compound, symmetry, method, remark, maximum zone-center phonon frequency (no LO-TO splitting) [cm⁻¹]
monoclinic ordered In0.6Al0.4P0.8As0.2, "C2, No. 5", PET-OMAD-S (machine-learned potential), without LO-TO splitting, 418